## NiRe₂O₈ (P3̄m1, no. 164), (0001) biaxial strain, ε = +1%
r²SCAN+rVV10 results
largest on-site spin moment: 1.713 Bohr magnetons
strain energy: 0.923 meV/atom
mean in-plane stress σ∥ (positive = tensile): 0.996 GPa

## TiAgF6 (P-1)
BLYP results
largest on-site spin moment: 0.602 Bohr magnetons

## SrTiF5 (C2/c)
PBEsol+SOC results
largest on-site spin moment: 0.892 Bohr magnetons
magnitude of the largest atomic orbital magnetic moment: 0.035 Bohr magnetons

## Sr6AlFeO2 (Fm-3m), -0.5% uniaxial strain along [111]
HSE06 hybrid DFT results
largest on-site spin moment: 2.965 Bohr magnetons

## PrAlO₃ (R3̄c, no. 167)
HSE06 hybrid DFT results
largest on-site spin moment: 1.917 Bohr magnetons

## HgMn₃S₂Te₂ (R3m, no. 160)
r2SCAN meta-GGA results
remark: not the ground state
largest on-site spin moment: 4.535 Bohr magnetons

## NaLaVO₄ (P4/nmm, no. 129), under uniaxial strain of -2.25% in the [001] direction, other dimensions fixed
HSE06 hybrid DFT results
remark: not the ground state
largest on-site spin moment: 0.765 Bohr magnetons
strain energy: 3.338 meV/atom
σ (uniaxial, tension positive): -3.843 GPa

## VZnBr₄ (C2/m, no. 12), in the VCdBr₄ lattice
r²SCAN+rVV10 results
largest on-site spin moment: 2.698 Bohr magnetons